{"compound": "clean GaN(101̄0) surface", "system": "reaction Al(CH3)3(g) → Al(CH3)2* + CH3* (dissociative adsorption; Al(CH3)2 goes to the N atom and CH3 to the Ga atom) at two top atoms that surface each other across a trough (bare Ga and bare N), surface supercell of 1.32 nm²", "method": "r2SCAN+rVV10", "remark": "not checked against measurements", "pre-reaction adsorption energy, negative when bound [eV]": -2.13, "energy of reaction, from isolated reactants to product [eV]": -2.45}
{"compound": "OH-terminated α-cristobalite SiO₂(101), 4.9 single SiOH/nm²", "system": "reaction O-SiMe3* + O → O-SiMe2(CH2)* + OH (hydrogen abstraction by a radical; following O-H* + SiMe3(NMe2) → O-SiMe3* + HNMe2; the grafted Si is bonded to one O of the surface), surface supercell of 1.63 nm²", "method": "ωB97M-V//r2SCAN+rVV10", "remark": "not checked against measurements", "pre-reaction adsorption energy, negative when bound [eV]": 0.02, "E_rxn (separated products vs. separated reactants) [eV]": 0.05, "ΔE_rxn from the separated reactants to the separated products, at the most favourable site found [eV]": 0.00, "E(adsorbed products) − E(separated reactants), before desorption [eV]": -0.09, "energy needed to release the adsorbed product into the gas phase [eV]": 0.13}